Simulation summary

formula  space group  theory  result
Hf5ZrAl2C2  Amm2  r2SCAN  mean separation ⟨d⟩ between hafnium and its 2 closest neighbors 2.272 angstrom
monoclinic ordered Hf<sub>3.5</sub>Zr<sub>0.5</sub>SiC<sub>2</sub>  No. 8  r2SCAN  mean separation ⟨d⟩ between hafnium and its 2 closest neighbors 2.302 angstrom
orthorhombic FeHf<sub>5</sub>Sn<sub>2</sub>Zr  No. 38  r2SCAN  mean separation ⟨d⟩ between hafnium and its 2 closest neighbors 2.818 angstrom
HfZr5C2P2  Amm2  r2SCAN  mean separation ⟨d⟩ between hafnium and its 2 closest neighbors 2.253 angstrom
HfZr6Ti5Fe2Se4  Cm  r2SCAN  mean separation ⟨d⟩ between hafnium and its 2 closest neighbors 2.453 angstrom; mean separation ⟨d⟩ between titanium and its 2 closest neighbors 2.586 angstrom